DFT results

PBEsol predicts that Rb2GeBr2I2 (I4/mmm) (+1% biaxial strain in the (001) plane) has an effective mass of electrons of 0.18 m₀. TM gives C15 TiCo2 (Fd-3m) a ΔH_f of -0.28 eV per atom. HSE06 predicts that Cu2MnSiS3Se (#8) has a calculated energy band gap of 2.48 eV. MACE-MPA-0 (machine-learned potential) predicts that Ta2Pt2GeSi (#26) (remark: without LO-TO splitting) has an ω_max(Γ) of 397 cm⁻¹. DD-RSH-CAM gives CaLi4Sb2 (#166) a calculated smallest valence-to-conduction band gap at the same k-point of 2.178 eV. MACE-MPA-0 (machine-learned potential) predicts that V4C2SnGe (#187) has a ΔH_f of -0.45 eV per atom. In the lab, O (R-3m) shows a density of 1.495 g/cm³ (β, crystallographic). HSE06+D3 gives β-oxygen (O) a D_calc of 1.394 g/cc. PBEsol gives CoNi3Cu2 (#156) (+2.4% uniaxial strain parallel to [11-20]) a calculated energy band gap of 0.00 eV. rev-vdW-DF2 predicts that MoPt2Se6 (C2/m) has a ΔH_f of -0.27 eV per atom. PBEsol predicts that Sr2AuAl (#38) (remark: without LO-TO splitting) has an ω_max(Γ) of 271 cm⁻¹. SevenNet-l3i5 (machine-learned potential) gives Ca2LaTaO6 (R-3) a G_Hill of 58.02 GPa, an isotropic Young's modulus in the Voigt–Reuss–Hill (VRH) scheme of 149.8 GPa, an elastic tensor component C11 of 219.3 GPa, an elastic tensor component C12 of 99.40 GPa, an elastic tensor component C13 of 68.07 GPa and an elastic tensor component C33 of 178.4 GPa. PBEsol gives Sr4Zn (#139) (-1.2% isotropic strain within the (100) plane) a DOS near E_F (about ±0.2 eV) of 0.951 states/eV per atom, an E_strained − E_unstrained of 1.727 meV per atom and an average in-plane stress (σ_xx + σ_yy)/2 (tensile > 0) of -0.547 GPa. r2SCAN predicts that TaNb2Co2Al7 (#8) has an average volume per atom of 14.8 Å³/atom. r²SCAN-L gives Ba2Au3In4Ga (P-4m2) (-1.5% biaxial strain in the (100) plane) a calculated energy band gap of 0.00 eV. PET-OMat-S (machine-learned potential) predicts that Sr2Au10AlGa (#115) ([001] axis strained by -3%, remaining dimensions unchanged) has an E_strained − E_unstrained of 9.732 meV per atom and a uniaxial tensile stress (negative in compression) of -5.370 GPa. PBEsol predicts that Au5Pt (#189) has an average volume per atom of 16.7 Å³/atom.